{"formula": "Nb3S4", "sg": "P6_3/m", "xc": "DFT (r2SCAN)", "E_f [eV atom⁻¹]": -1.32}
{"formula": "PdAu4InSn2", "sg": "Pm", "xc": "BEEF-vdW", "DOS near EF (about ±0.4 eV) [states/eV per atom]": 0.327}
{"formula": "FeTi2Si2", "sg": "C2/m", "case": "(010) surface, 3.7 Å film", "xc": "DFT-PBEsol", "DOS near EF (about ±0.2 eV) [states/eV per atom]": 0.995}
{"formula": "Ti3Co4Zn", "sg": "C2/m", "xc": "DFT (r2SCAN)", "DOS near EF (about ±0.4 eV) [states/eV per atom]": 0.412, "spin polarization around the Fermi energy [%]": 58.25, "max. atomic spin moment ms [μ_B]": 1.135}